Formula	Symmetry	Theory	Remark	Highest phonon wavenumber at q = 0 (without LO–TO splitting) [cm⁻¹]
B2 TiRh	Pm-3m	r2SCAN meta-GGA	without LO-TO splitting	192
orthorhombic AgCd₂AlS₄	Pmn2₁	PET-MAD-S 1.6 (machine-learned potential)	without LO-TO splitting	439
orthorhombic Pb₃CdSeTe₃	Pmmm	PET-OMat-S (machine-learned potential)	without LO-TO splitting	120
orthorhombic GeZrO₃	Amm2	DFT (PBE)	without LO-TO splitting	599